r²SCAN-D4//ωB97X-D3(BJ) predicts that the reactant complex of the gas-phase abstraction CuI + CH3 → Cu + CH3I (total electron spin 1/2) (remark: not checked against measurements) has a 298 K enthalpy referenced to the isolated reactants of -140.4 kJ mol⁻¹. r2SCAN meta-GGA predicts that an O atom (bonded to 1 In, 1 Ga and 2 Zn; 2.88 Å from the defect) at an O vacancy holding one H (charge +1; as H on metal; the missing O was bonded to 1 In, 2 Ga and 1 Zn; nearest metals Ga at 1.9 Å, Zn at 2.1 Å, In at 2.3 Å, Ga at 2.5 Å and Ga at 2.9 Å) in amorphous InGaZnO4 (remark: not checked against measurements; a learned potential made the glass; without the cell's charged background, about 0.2 eV higher per unit of positive charge; with the core hole its sign may differ) has an initial-state contribution to the O 1s binding energy shift from the average over O atoms in the defect-free film of 0.72 eV and an initial-state ΔBE(O 1s) vs. the same atom without the defect of 0.13 eV. scalar-relativistic r²SCAN gives an isolated Sr⁰–Zr⁰ atom pair (lowest-energy electronic solution found) an energy of the second-lowest electron configuration found relative to the lowest at r = 0.3 Å of 0.06 eV, an energy of the second-lowest electron configuration found relative to the lowest at r = 0.5 Å of 0.56 eV, an energy of the second-lowest electron configuration found relative to the lowest at r = 0.6 Å of 0.69 eV, an energy of the second-lowest electron configuration found relative to the lowest at r = 0.7 Å of 0.59 eV, an energy of the second-lowest electron configuration found relative to the lowest at r = 0.8 Å of 0.04 eV and an energy of the second-lowest electron configuration found relative to the lowest at r = 0.9 Å of 0.14 eV. PBEsol on r²SCAN geometries gives substitutional Cu on the Ru site at the maximum of the generalized stacking fault energy (GSFE) curve for 1/3[1-100] slip on the (0001) plane in ruthenium (P63/mmc, hexagonal) (remark: not checked against measurements; the reference site may not be converged) an E_seg at the site nearest the fault plane, negative for binding of -0.508 eV.